First-principles data

When Pb2HfSnO6 [C2/m, monoclinic] is calculated with r2SCAN meta-GGA, the average distance from the Pb site to its 5 nearest neighbors is 2.627 Å.